formula  symmetry  case  functional  remark  result
orthorhombic Cd4 Pd3  Immm, No. 71  -  GGA-PBEsol  -  calculated VBM–CBM gap 0.00 eV
tetragonal Al2 Co1 La1 Mg1  P4/mmm, No. 123  substitutional nickel impurity at the cobalt site (NiCo), 1 in 8  BEEF-vdW  -  D(E) averaged from about 0.4 eV below to about 0.4 eV above E_F 0.465 states/eV per atom
monoclinic N2 V1 Zr2  C2/m, No. 12  (110) facet, 12.3 Å film  BEEF-vdW  -  work function 3.11 eV
ScNi2Ge3  Fmmm  Co substituting for Ni (5-fold site), 1 in 8  HSE06  doubtful: it includes the strain energy of another functional's geometry  energy of substitution 0.85 eV
cubic Al2 Cu1 Pd1  Fm-3m, No. 225  -  MACE-MPA-0 (machine-learned potential)  -  formation energy per atom -0.54 eV/atom
D019 MoIr3  -  substitutional gold impurity at the iridium site (AuIr), 1 in 18  GGA-PBEsol  -  D(E) averaged from about 0.4 eV below to about 0.4 eV above E_F 0.682 states/eV per atom
hexagonal Co3 Fe1 Sc2  P63/mmc, No. 194  -  r²SCAN  doubtful; without LO-TO splitting  highest Γ-point phonon frequency 302 cm⁻¹
triclinic Ge6 S1 Se1 Te4  P1, No. 1  neutral tellurium vacancy (VTe) (site 1 of 4), 24-atom cell, from the pure elements  SCAN+rVV10  doubtful: it includes the strain energy of another functional's geometry  E_f 2.32 eV
NbMoN  P4/nmm  neutral Nb vacancy, 24-atom cell, from the pure elements  r²SCAN  -  E_f 3.35 eV
tetragonal K1 Li2 Rb1 Se2  P4mm, No. 99  neutral potassium vacancy (VK), 48-atom cell, from the pure elements  AM05  doubtful: it includes the strain energy of another functional's geometry  E_f 2.41 eV
Sr4Ca2SnGeTe8  C2/m  -  GGA-PBEsol  doubtful  electron band mass 0.39 m₀
AuBi2Sb  R-3m  neutral Sb vacancy, 28-atom cell, from the pure elements  GGA-PBEsol  -  E_f 0.58 eV
tetragonal Ce1 Ge1 Ti1  P4/nmm, No. 129  (100) facet, 10.0 Å film  GGA-PBEsol  doubtful  distance between the top and bottom atomic planes of the slab 8.044 Å
orthorhombic Be1 Hg2 Te3  Cmc21, No. 36  -  HSE06  -  calculated lowest direct bandgap 1.186 eV
rhombohedral Co1 Ru4  R-3m, No. 166  (0001) facet, 10.6 Å film  r²SCAN  doubtful  highest spin magnetic moment among all atomic sites 1.961 Bohr magnetons
orthorhombic Nb13 Rh3  Amm2, No. 38  substitutional gold impurity at the rhodium site (AuRh) (next to 12 Nb and 2 Rh), 1 in 6  GGA-PBEsol  -  D(E) averaged from about 0.4 eV below to about 0.4 eV above E_F 0.839 states/eV per atom